Within r2SCAN ΔSCF on r2SCAN+rVV10 geometries, a surface Zn atom (bonded to 4 O; 2.5 Å below the adsorbate-free surface's top heavy atom) beside intact adsorbed InCl3 on amorphous InGaZnO₄ with 6.9 OH groups/nm² (θ = 0.86 nm⁻²) (remark: its lab check passed, but had no case like this; one small patch, and a learned potential made the glass; the surface is metastable, as it has a lower form; partly dissociated, with a bond stretched by over 18%; a bond of the surface opens) is found to have a Zn 2p3/2 BE shift from the substrate signal of 0.18 eV, an initial-state part of BE(Zn 2p3/2) − BE(substrate Zn 2p3/2) of 0.05 eV and a Zn 2p3/2 core-level shift from the substrate line (final-state part only) of 0.13 eV.